DFT results

When Fe9Ge (C2/m) (at 10 GPa) is calculated with r²SCAN, the frequency of the lowest Γ-point optical mode (negative values denote imaginary frequencies) is 143.1 cm⁻¹.
When Pb4CdSTe4 (R-3m) (+3% uniaxial strain along [1-100], other dimensions held) is calculated with r²SCAN, the frequency of the lowest Γ-point optical mode (negative values denote imaginary frequencies) is -32.08 cm⁻¹.
When Al5InAs6 (P-31m) is calculated with GGA-PBEsol, the frequency of the lowest Γ-point optical mode (negative values denote imaginary frequencies) is 59.50 cm⁻¹.
We ran MACE-MPA-0 (machine-learned potential) on Y2Cu3In (Cm) and found that its frequency of the lowest Γ-point optical mode (negative values denote imaginary frequencies) is 76.74 cm⁻¹.
We ran GGA-PBEsol on Ga3AlPAs3 (R3m) (pressurized to 6 GPa) and found that its frequency of the lowest Γ-point optical mode (negative values denote imaginary frequencies) is 46.54 cm⁻¹.
When Y3Hg2Ga (P4/mmm) (at the lattice parameters of Y3Au2Ga) is calculated with r²SCAN, the frequency of the lowest Γ-point optical mode (negative values denote imaginary frequencies) is 55.36 cm⁻¹.
We ran r²SCAN on LuSbO4 (I41/a) (remark: doubtful: two programs disagree under PBEsol) and found that its frequency of the lowest Γ-point optical mode (negative values denote imaginary frequencies) is 67.22 cm⁻¹.
We ran r²SCAN on AgAlSe2 (R-3m) and found that its frequency of the lowest Γ-point optical mode (negative values denote imaginary frequencies) is 45.98 cm⁻¹.